- YAg₅Al₂ (space group Immm): r2SCAN ε2 at 3 eV excluding the intraband (Drude) term 8.5, ε2 at 5 eV excluding the intraband (Drude) term 5.3